Computed values

We ran transition-state theory on rev-vdW-DF2//r2SCAN+rVV10 on the etch step (*N)SiF3 + HF(g) → *NH + SiF4(g) (HF breaking the last Si-N back bond; once the site has reacted with 2 HF) on non-crystalline Si3N4 with areal densities of 4.3 fluorine atoms/nm² and 4.3 NH groups/nm² (at the Si that starts bonded to F at 1.57, F at 1.58, F at 1.58 and N at 1.67 Å, whose 1.67 Å bond breaks, 1.16 nm² cell) (remark: r2SCAN+rVV10 missed its lab check on barriers; its edge-sharing tetrahedra may be unusually reactive; one patch of a glass that a learned potential made; one site of one small amorphous model; the surface is metastable, as it has a lower form) and found that its log10 reaction rate (s⁻¹ per free site, from gas, 1 Torr, 25 °C) is -7.4, its log10 reaction rate (s⁻¹ per free site, from gas, 1 Torr, 250 °C) is -3.4, its log10 reaction rate (s⁻¹ per free site, from gas, 1 Torr, 600 °C) is -1.1, its log₁₀[k(25 °C)/s⁻¹] for reaction from the adsorbed complex is -2.6, its log₁₀[k(250 °C)/s⁻¹] for reaction from the adsorbed complex is 3.3 and its log₁₀[k(600 °C)/s⁻¹] for reaction from the adsorbed complex is 6.4.